Computed values

FeB-type TiSi (Pnma), V substituting for Ti, 25% V; DFT (PBE); cell length a: 6.419 Å; b: 3.639 Å; unit-cell parameter c: 4.960 Å; mean dopant-site bond length (CN = 7): 2.575 Å; lattice volume change on a per-atom basis: -2.951 %
IrCo$_2$ (#71); DFT (PBEsol) (remark: doubtful); cell length a: 2.571 Å; b: 3.533 Å; unit-cell parameter c: 7.498 Å; density: 15.12 g/cc; average nearest-neighbour interatomic distance: 2.499 Å; shortest interatomic contact: 2.499 Å
HfSeS (#8), Sb$_\text{Se}$ (site 1 of 2), 16.7% Sb; PBE+D3(BJ); cell length a: 6.368 Å; b: 11.00 Å; unit-cell parameter c: 5.910 Å; mean dopant-site bond length (CN = 3): 2.879 Å; lattice volume change on a per-atom basis: -0.421 %
Sr2ZrRuO6 (I4/m), N substituting for O (6-fold site), 16.7% N; DFT (r2SCAN); cell length a: 5.653 Å; mean dopant-site bond length (CN = 2): 2.028 Å; lattice volume change on a per-atom basis: 0.935 %
InN, Se$_\text{N}$, 1 in 18; DFT (PBE); cell length a: 3.625 Å; unit-cell parameter c: 5.883 Å; mean dopant-site bond length (CN = 4): 2.605 Å; lattice volume change on a per-atom basis: 4.027 %
C40 NbSi$_2$; DFT (r2SCAN); cell length a: 4.794 Å; unit-cell parameter c: 6.575 Å; density: 5.676 g/cc; average nearest-neighbour interatomic distance: 2.574 Å; shortest interatomic contact: 2.556 Å; vs experimental value: a = 4.785, c = 6.576 Å (CrSi2 type (C40), X-ray diffraction), density = 5.72 g/cm³ (C40, X-ray density)
beta-cristobalite SiO$_2$ (#122), under +1% of biaxial strain in the (001) plane; DFT (PBE); cell length a: 5.092 Å; unit-cell parameter c: 7.358 Å; vs experimental value: unstrained SiO2 (β-cristobalite, I-42d): a = 5.07, c = 7.17 Å
Sr$_2$AsF (#123), under -3% of biaxial strain in the (001) plane (on the ordered crystal's own axes); DFT (PBEsol); cell length a: 4.848 Å; unit-cell parameter c: 4.104 Å
WN$_2$ (#227); DFT (PBE); cell length a: 8.575 Å
Hf2Ti3CN4 (R-3m); DFT (r2SCAN); cell length a: 3.111 Å; unit-cell parameter c: 37.69 Å
B2 NiGa (#221), Li$_\text{Ni}$, 1 in 16; DFT (PBE); cell length a: 2.924 Å; mean dopant-site bond length (CN = 8): 2.569 Å; lattice volume change on a per-atom basis: 0.551 %
Ni$_2$AgTe$_4$ (#227); DFT (PBEsol); cell length a: 10.99 Å; density: 7.361 g/cc; average nearest-neighbour interatomic distance: 2.598 Å; average bond length from Ag to its 4 closest atoms: 2.685 Å